Computed values

epsilon-NbN (P6_3/mmc) was studied in DFT (LDA), where its density of states within about 0.2 eV of the Fermi energy equals 0.644 states/eV per atom.
Cu4Ag2Al9 (P-1) was studied in DFT (LDA), where its density of states within about 0.4 eV of the Fermi energy equals 0.318 states/eV per atom.
Mo2As3 (C2/m) (-0.8% (001) biaxial strain) was studied in DFT-r2SCAN, where its computed band-gap energy equals 0.0 eV.
VGa4 (Im-3m) was studied in DFT-r2SCAN, where its enthalpy of formation equals -0.1 eV/atom.
Within PET-OMAD-S (machine-learned potential), Na4Si3Ge (Pmm2) is found to have an enthalpy of formation of 0.0 eV/atom.
Within DFT-HSE06, Rb2CuCrI6 (P-3m1) is found to have a mean atomic volume of 39 A^3/atom.
Within rev-vdW-DF2, Ti2ZrSe5Te (P3m1) (-3% biaxial strain in the (0001) plane) is found to have a density of states within about 0.2 eV of the Fermi energy of 0.355 states/eV per atom, a ΔE vs. the undeformed cell of 16.82 meV atom⁻¹ and a mean in-plane stress σ∥ (positive = tensile) of -3.965 GPa.
Ru2Ir3Ag3 (Pmm2) was studied in DFT-PBEsol, where its density of states within about 0.2 eV of the Fermi energy equals 1.306 states/eV per atom.
Within DFT-r2SCAN, UPtSn (P-62m) is found to have a net magnetic moment μ of 1.0 Bohr magnetons per atom.
Within DFT-r2SCAN, PbTeO3 (P2_1/c) is found to have a density ρ of 6.989 g/cm3, a cell parameter a of 6.886 Å, a unit-cell parameter b of 7.546 Å, a unit-cell parameter c of 8.399 Å, a conventional-cell β of 123.5 deg and an avg. NN distance at the Pb site (7 neighbors) of 2.702 Å. When PbTeO3 (plumbotellurite) is measured, the density is 7.16 g/cm³ (X-ray).
Within DFT-PBEsol, Sn2FeTe2F2 (P-4m2) is found to have a net magnetic moment μ of 0.0 Bohr magnetons per atom.
Within DFT-PBEsol, MgAl2GeN4 (I-42m) is found to have a C33 of 235.5 GPa, a C44 of 153.2 GPa, an isotropic Poisson ratio (VRH) of 0.273, a polycrystalline P-wave velocity of 9.008 km/s, a polycrystalline shear wave velocity of 5.037 km/s and a Debye temperature derived from elastic moduli of 746.8 K.
Within DFT-PBEsol, VFeCoPt (Pmmm) (remark: doubtful) is found to have a net magnetic moment μ of 0.4 Bohr magnetons per atom.
Mn2Co2Al7 (C2/m) (+2% biaxial strain in the (001) plane) was studied in DFT-r2SCAN, where its largest Al–ligand distance in the first coordination shell equals 2.949 Å and its perpendicular strain ε⊥ along the (001) normal equals -0.983 %.
Within MACE-MPA-0 (machine-learned potential), IrAgCu2Al4 (P3m1) (-1.6% uniaxial strain along [0001]) is found to have a mean atomic volume of 15 A^3/atom.
Y3Ga2SiGe (Cm) was studied in PET-OMAD-S (machine-learned potential) (remark: without LO-TO splitting), where its highest-frequency Γ mode without LO–TO splitting equals 334 cm^-1.
Within DFT-PBEsol, Mn3N2 (I4/mmm) (+2% (001) biaxial strain) (remark: not the ground state) is found to have a net magnetic moment μ of 1.3 Bohr magnetons per atom.
Li2CN2 (I4/mmm) (+1% (001) biaxial strain) was studied in PET-OMat-S (machine-learned potential), where its ΔE vs. the undeformed cell equals 0.500 meV atom⁻¹ and its mean in-plane stress σ∥ (positive = tensile) equals 0.657 GPa.
Within r2SCAN-L, L12 VPd3 (+0.5% (001) biaxial strain) is found to have a density of states within about 0.2 eV of the Fermi energy of 0.976 states/eV per atom, a spin polarization near EF of 72.99 %, a highest spin moment of any atom of 1.549 μ_B, a ΔE vs. the undeformed cell of -0.406 meV atom⁻¹ and a mean in-plane stress σ∥ (positive = tensile) of 0.972 GPa.
CoTiCl6 (R-3) (cell parameters taken from MnTiCl6) was studied in DFT-HSE06, where its mean nearest-neighbour (NN) spacing equals 2.369 Å and its avg. NN distance at the Co site (6 neighbors) equals 2.499 Å.
Within DFT-HSE06, Ga5Bi2AsSb2 (I-4m2) is found to have a computed band-gap energy of 0.0 eV.
SnTeS4 (P-1) (+1% (100) biaxial strain) was studied in evGW@r2SCAN, where its computed band-gap energy equals 1.8 eV.
Within DFT-PBEsol, CdZr3O (Cmcm) is found to have an enthalpy of formation of -1.2 eV/atom.
Within AM05, CsMg2Cu2As3 (Pmmm) (at 1.5 GPa) is found to have a computed band-gap energy of 0.0 eV.